rev-vdW-DF2 predicts that a sheet of 2H-WS2 (space group P63/mmc) (3 layers) has a mean nearest-neighbour distance of 2.417 Å, a thickness between the outermost atoms of 15.62 Å and an avg. interlayer spacing of 6.229 Å.
DFT-PBEsol predicts that a (010)-oriented surface of NbTiO4 (space group #65) (10.1 Å thick film) has a mean nearest-neighbour distance of 1.931 Å, a film thickness measured between the outermost atomic centers of 9.332 Å and a shortest interatomic distance of 1.822 Å.
DFT (LDA) predicts that the (0001) surface of ilmenite-type LiNbO3 (space group R-3) (4.6 Å film) has a mean nearest-neighbour distance of 1.889 Å, a film thickness measured between the outermost atomic centers of 3.077 Å and a shortest interatomic distance of 1.886 Å.
PBE+D3(BJ) predicts that a 2D sheet of PbO-type FeTe (1L) has a mean nearest-neighbour distance of 2.548 Å, a thickness between the outermost atoms of 3.678 Å and a lattice parameter a of 3.578 Å.
DFT-r2SCAN predicts that a (100)-oriented surface of CdTl2GeTe4 (space group #121) (12.5 Å thick film) has a mean nearest-neighbour distance of 2.864 Å, a film thickness measured between the outermost atomic centers of 11.44 Å and a shortest interatomic distance of 2.592 Å.
DFT-PBEsol gives a (010)-oriented surface of TaLiO3 (space group #63) (3.8 Å thick film) a mean nearest-neighbour distance of 1.888 Å, a film thickness measured between the outermost atomic centers of 2.301 Å and a shortest interatomic distance of 1.819 Å.
DFT-PBEsol gives a (010)-oriented surface of ordered In0.8Ga0.2P0.2As0.8 (space group #44) (4.2 Å thick film) a mean nearest-neighbour distance of 2.520 Å, a film thickness measured between the outermost atomic centers of 3.591 Å and a shortest interatomic distance of 2.398 Å.
DFT-r2SCAN predicts that the (10-10) surface of Hf2TiC3 (space group P-3m1) (8.3 Å film) has a mean nearest-neighbour distance of 2.125 Å, a film thickness measured between the outermost atomic centers of 7.072 Å and a shortest interatomic distance of 2.028 Å.
PBE+D3(BJ) gives a 2D sheet of WAsBr (space group #6) (1L) a mean nearest-neighbour distance of 2.605 Å, a thickness between the outermost atoms of 3.999 Å, a lattice parameter a of 3.114 Å and a cell length b of 6.023 Å.
DFT-PBEsol gives a (11-20)-oriented surface of CdCrSTe (space group #156) (7.6 Å thick film) a mean nearest-neighbour distance of 2.493 Å, a film thickness measured between the outermost atomic centers of 6.441 Å and a shortest interatomic distance of 2.263 Å.
DFT-PBEsol predicts that a (11-20)-oriented surface of In2NP (space group #160) (7.6 Å thick film) has a mean nearest-neighbour distance of 2.215 Å, a film thickness measured between the outermost atomic centers of 6.877 Å and a shortest interatomic distance of 2.082 Å.
DFT-PBEsol predicts that the (101) surface of CoNiSi4 (space group P4/mmm) (12.3 Å film) has a mean nearest-neighbour distance of 2.286 Å, a film thickness measured between the outermost atomic centers of 10.65 Å and a shortest interatomic distance of 2.253 Å.
DFT-PBEsol predicts that a (100)-oriented surface of Te8S (space group #5) (11.0 Å thick film) has a mean nearest-neighbour distance of 2.720 Å, a film thickness measured between the outermost atomic centers of 9.398 Å and a shortest interatomic distance of 2.417 Å.
DFT (LDA) gives a (010)-oriented surface of VWO4 (space group #65) (13.5 Å thick film) a mean nearest-neighbour distance of 1.896 Å, a film thickness measured between the outermost atomic centers of 13.19 Å and a shortest interatomic distance of 1.753 Å.
DFT-PBEsol gives a (100)-oriented surface of Al3As2Sb (space group #44) (8.3 Å thick film) a mean nearest-neighbour distance of 2.479 Å, a film thickness measured between the outermost atomic centers of 7.024 Å and a shortest interatomic distance of 2.433 Å.
DFT-PBEsol gives a (001) slab of HfO2 (~8 Å thick, outermost Hf replaced by W) a mean nearest-neighbour distance of 1.930 Å, a thickness between the outermost atoms of 6.154 Å and a nearest-neighbor distance between a substituted site and the rest of the film of 1.859 Å.
DFT-r2SCAN gives a (11-20)-oriented surface of ordered Mg0.5Hg0.5Se0.5Te0.5 (space group #160) (8.9 Å thick film) a mean nearest-neighbour distance of 2.630 Å, a film thickness measured between the outermost atomic centers of 7.691 Å and a shortest interatomic distance of 2.521 Å.
DFT-r2SCAN predicts that a (010)-oriented surface of ordered Hf0.8Zr0.2N (space group #71) (9.0 Å thick film) has a mean nearest-neighbour distance of 2.180 Å, a film thickness measured between the outermost atomic centers of 6.935 Å and a shortest interatomic distance of 2.095 Å.
DFT-PBE gives a (11-20)-oriented surface of MoTiN2 (space group #187) (5.8 Å thick film) a mean nearest-neighbour distance of 2.017 Å, a film thickness measured between the outermost atomic centers of 4.318 Å and a shortest interatomic distance of 1.943 Å.
DFT-PBEsol gives a (001)-oriented surface of rock salt TiN (6.3 Å thick film) a mean nearest-neighbour distance of 2.041 Å, a film thickness measured between the outermost atomic centers of 4.342 Å and a shortest interatomic distance of 1.974 Å.
DFT-PBE gives the (100) surface of HfTiGe2Si2 (space group C2) (8.8 Å film) a mean nearest-neighbour distance of 2.582 Å, a film thickness measured between the outermost atomic centers of 6.821 Å and a shortest interatomic distance of 2.417 Å.
DFT-PBEsol predicts that a (010)-oriented surface of ordered Hf0.5Ti0.5Si2 (space group #38) (3.6 Å thick film) has a mean nearest-neighbour distance of 2.493 Å, a film thickness measured between the outermost atomic centers of 3.254 Å and a shortest interatomic distance of 2.406 Å.
DFT-PBEsol predicts that a (0001)-oriented surface of Cu3InO2 (space group #166) (9.7 Å thick film) has a mean nearest-neighbour distance of 1.917 Å, a film thickness measured between the outermost atomic centers of 7.860 Å and a shortest interatomic distance of 1.815 Å.
DFT (LDA) gives a (11-20)-oriented surface of HfSiC2 (space group #156) (8.3 Å thick film) a mean nearest-neighbour distance of 1.900 Å, a film thickness measured between the outermost atomic centers of 7.017 Å and a shortest interatomic distance of 1.778 Å.
DFT (LDA) gives a (001)-oriented surface of SnZnO3 (space group #12) (5.8 Å thick film) a mean nearest-neighbour distance of 1.917 Å, a film thickness measured between the outermost atomic centers of 4.672 Å and a shortest interatomic distance of 1.862 Å.
DFT-PBEsol predicts that a (010)-oriented surface of TaCrN2 (space group #8) (6.2 Å thick film) (remark: not the ground state) has a mean nearest-neighbour distance of 1.932 Å, a film thickness measured between the outermost atomic centers of 4.401 Å and a shortest interatomic distance of 1.767 Å.
DFT-PBEsol gives a (11-20)-oriented surface of Hg2PBr (space group #160) (4.3 Å thick film) a mean nearest-neighbour distance of 2.480 Å, a film thickness measured between the outermost atomic centers of 3.083 Å and a shortest interatomic distance of 2.418 Å.
DFT-PBE predicts that the (010) surface of SrZrAl2Ge2 (space group Imm2) (4.2 Å film) has a mean nearest-neighbour distance of 2.670 Å, a film thickness measured between the outermost atomic centers of 3.095 Å and a shortest interatomic distance of 2.482 Å.
DFT-PBEsol gives a (10-10)-oriented surface of Sc2LuN3 (space group #164) (11.2 Å thick film) a mean nearest-neighbour distance of 2.123 Å, a film thickness measured between the outermost atomic centers of 9.682 Å and a shortest interatomic distance of 1.972 Å.
DFT-PBEsol gives a (110)-oriented surface of ordered Hf0.5Ti0.5O2 (space group #12) (7.2 Å thick film) a mean nearest-neighbour distance of 1.883 Å, a film thickness measured between the outermost atomic centers of 5.961 Å and a shortest interatomic distance of 1.782 Å.
DFT-PBEsol gives the (010) surface of SnSiO4 (space group Cmmm) (6.4 Å film) a mean nearest-neighbour distance of 1.850 Å, a film thickness measured between the outermost atomic centers of 5.811 Å and a shortest interatomic distance of 1.736 Å.
DFT-PBE gives a (111)-oriented surface of Cu2Ni (space group #225) (6.3 Å thick film) a mean nearest-neighbour distance of 2.335 Å, a film thickness measured between the outermost atomic centers of 3.819 Å and a shortest interatomic distance of 2.314 Å.